Simulation summary

orthorhombic Hf0.5Zr0.5O2(100) on amorphous SiO2, Zr atom (bonded to 6 O at 2.08 to 2.23 Å and 1 Cl at 2.52 Å; bonded to the added Cl; 1.5 Å into the orthorhombic Hf0.5Zr0.5O2 from the interface) at an O vacancy with added Cl (charge -1; 0.1 Å into the amorphous SiO2 from the interface) in a stack / HSE06 ΔSCF (remark: atoms' shifts narrowly missed their lab check; one small model of the interface; the alloy is an ordered stand-in; includes a wider rearrangement of the stack; atoms move off their sites) / Zr 3d core-level shift (CLS) referenced to the same atom in the defect-free cell: -0.33 eV
Ge(100)-(2×1), with one Cl on each dimer atom, after adsorbing 3.1 O per nm², reaction 1/2 O2(g) → O(surface), 1.28 nm² cell / RPBE//r2SCAN+rVV10 (remark: r2SCAN+rVV10 missed its lab check on metals; a rebuilt layer, which a real surface needn't reach) / ΔEr averaged over coverage from 0 to this value: -1.80 eV / average reaction energy from 1.6 per nm² to this coverage: -1.74 eV
the reaction AlI* → Al* + I* on Al/Rh-terminated RhAl(110) precovered with 7.9 P per nm², 1.01 nm² cell / r2SCAN+rVV10//rev-vdW-DF2 (remark: the same calculation in rev-vdW-DF2 missed its lab check on clean surfaces' barriers; the surface itself rearranges; the layer rearranges into a lower form than its reference; the layer has a lower arrangement that the search missed; counts from the reactant's rearranged layer; the search may have missed a lower arrangement of the layer) / energy barrier for the surface reaction from the adsorbed initial state: 1.57 eV
monolayer SiGeSeTe in the SnS structure (Si, Se above, Ge, Te below), without the polar distortion, lattice held at that of the polar form / HSE06 on r2SCAN+rVV10 geometries (remark: not checked against measurements) / total energy with respect to the polar structure: 630.26 meV per 4-atom cell
wurtzite Zn0.67Mg0.33O with Na on 8.33% of the cation sites and compensating vacancies on 4.17% of the O sites, zero pressure, single Zn28Mg16Na4O46 SQS realization, uniform (no nucleation or domain walls) switching through the layered hexagonal structure / r2SCAN+rVV10 / mean anion displacement relative to the cations: 1.129 Å / effective charge per anion over the polarisation reversal path: -2.01 e
reaction Al(EtCp)(CH3)2* → Al(EtCp)(CH3)* + CH3* on Al/Ru-terminated RuAl(110) / optB88-vdW//rev-vdW-DF2 (remark: the same calculation in rev-vdW-DF2 missed its lab check; the top lies below the separated reactants or products) / transition-state level on the energy profile, with the gas-phase reactant as zero: -2.93 eV
gallium arsenide, arsenic self-interstitial (As_i), M_tot = 0 μ_B at q = +1, M_tot = 1 μ_B at q = 0, metastable state at q = 0 / HISS (remark: such values missed their lab check) / relaxation energy in charge state +1, from the equilibrium geometry of charge state 0: 0.87 eV
reaction Rh(hfac)(CO)2(g) + 7/4 O3(g) → Rh(s) + 5/4 CF4(g) + 23/4 CO(g) + 7/4 O2(g) + HF(g), hfac: hexafluoroacetylacetonate / CCSD(T) with measured sublimation enthalpies / change in enthalpy on reaction, ΔH, at 298 K: -5.00 eV
(100) surface of β-ZrF4, ligand transfer F* + Al(CH3)2(OCH3) → OCH3* + AlF(CH3)2, which hands OCH3 to a top Zr atom (originally bonded to 6 F), 1.54 nm² supercell / r2SCAN+rVV10 / O-Zr distance of the newly formed bond in the product: 1.86 Å
a-In-Zn-O (cation ratio In:Zn = 1:3), O atom (bonded to 2 In and 2 Zn; 2.91 Å from the defect) at an O vacancy holding one H (charge -1; as H on metal; the missing O was bonded to 3 In and 1 Zn; nearest metals Zn at 1.8 Å, In at 1.9 Å, Zn at 2.0 Å, In at 2.8 Å and In at 3.7 Å) / r2SCAN (remark: such values missed their lab check; a learned potential made the glass; it may ionize in a larger cell; metals trap two of the electrons, and in HSE06 such forms are almost never as stable as charge +1; includes a lasting rearrangement of the glass; the sign means little, as η is near 1) / C_Q(¹⁷O): 2.47 MHz / EFG asymmetry parameter η: 0.90
reaction Co(acac)3* → Co(CH3C(O)CHC(CH2)O)(acac)2* + H* on Si-terminated CoSi2(111) precovered with 6.1 H per nm², 1.49 nm² cell, acac: acetylacetonate / rev-vdW-DF2 (remark: this method missed its lab check on clean surfaces' barriers; any barrier to entering the layer is left out) / transition-state level on the energy profile, with the gas-phase reactant as zero: 0.28 eV
reaction Ni(cyclo[C(CHCH3)CHCHCHCH])(EtCp)* → Ni(EtCp)* + cyclo[C(CHCH3)CHCHCHCH]* on Ni-terminated δ-Ni2Si(100) (axes b < a < c) / harmonic transition-state theory on optB88-vdW//rev-vdW-DF2 (remark: the same calculation in rev-vdW-DF2 missed its lab check on barriers; an adsorbate's ring lies on the surface, and has nearly left its metal; the saddle has no imaginary mode on a rigid slab; the barrier may be too low, as DFT didn't follow the whole path) / log10 kf(200 °C) in s⁻¹: 7.0 / log10 kf(300 °C) in s⁻¹: 8.0 / log10 kf(400 °C) in s⁻¹: 8.7